{"compound": "V_O + 2H defect close to the Al2O3/Al0.25Ga0.75N(0001) interface", "system": "0.8 Å into amorphous Al2O3 from interface 1 (Ga face, (0001), of Al0.25Ga0.75N)", "method": "HSE06", "remark": "one site in one model; a nearby site is lower; a lower state of another sort isn't counted; a lower structure may be missing; the passivant doesn't stay bonded at the defect; includes a wider rearrangement of the stack; its depth differs with its charge; not checked against measurements", "binding energy (positive if bound) relative to 2 separate atoms of interstitial H 4.8 Å into the amorphous Al2O3 (Fermi level at the VBM of Al0.25Ga0.75N) [eV]": -1.74}